{"formula": "thermal ALD of Ir on Ir(100) from Ir(CH2CHCH2)(CO)3, then H2", "case": "doses: 10 Pa for 2 s then 100 Pa for 10 s, with 5 s purges", "xc": "a mean-field microkinetic model on RPBE//rev-vdW-DF2 (worse than guessing on published processes)", "remark": "this model missed its lab check; the precursor already loosens a ligand as it lands; the model has no sink for the precursor's carbon, so any that stays limits growth; self-limited growth, with solid C favoured", "net areal density of Ir atoms added per cycle at 100 °C [atoms/nm²]": 0.41, "net areal density of Ir atoms added per cycle at 300 °C [atoms/nm²]": 0.31, "net areal density of Ir atoms added per cycle at 400 °C [atoms/nm²]": 0.21}